DFT results

r2SCAN run on Cu (No. 225), cleavage through a sheet of Sn on Cu sites in the (111) plane, 9.04 Sn per nm² or 1 per 2 primitive cells of the plane, neutral cell, cut between atomic planes 2.06 Å apart (remark: the guests by themselves already part the crystal) finished: rigid decohesion energy at an opening of 0.25 Å = 0.102 J/m², rigid decohesion energy at an opening of 0.45 Å = 0.265 J/m², rigid decohesion energy at an opening of 0.51 Å = 0.318 J/m², rigid decohesion energy at an opening of 0.65 Å = 0.440 J/m², rigid decohesion energy at an opening of 0.9 Å = 0.640 J/m², rigid decohesion energy at an opening of 1.4 Å = 0.929 J/m²
r2SCAN run on HfO2 (No. 29), cleavage on the (010) plane, polar orthorhombic structure, axes b < c < a, cut between atomic planes 0.71 Å apart, with O outermost on both sides finished: rigid decohesion energy at an opening of 0.15 Å = 0.246 J/m², rigid decohesion energy at an opening of 0.3 Å = 0.803 J/m², rigid decohesion energy at an opening of 0.45 Å = 1.482 J/m², rigid decohesion energy at an opening of 0.6 Å = 2.174 J/m², rigid decohesion energy at an opening of 0.8 Å = 3.018 J/m², rigid decohesion energy at an opening of 1.05 Å = 3.873 J/m²
r2SCAN run on TaN (No. 187), cleavage through a sheet of interstitial B in the (10-10) plane, WC-type structure, 2.95 B per nm² or 1 per 4 primitive cells of the plane, neutral cell, cut between atomic planes 1.70 Å apart, with N outermost on one side and Ta on the other (remark: r2SCAN probably overstates the clean faces' magnetism) finished: unrelaxed cleavage energy at full separation = 5.867 J/m²
r2SCAN run on Rh (No. 225), cleavage through a sheet of Pb on Rh sites in the (111) plane, 4.0 Pb per nm² or 1 per 4 primitive cells of the plane, neutral cell, cut between atomic planes 2.19 Å apart (remark: r2SCAN probably overstates the clean faces' magnetism) finished: unrelaxed cleavage energy at full separation = 3.625 J/m²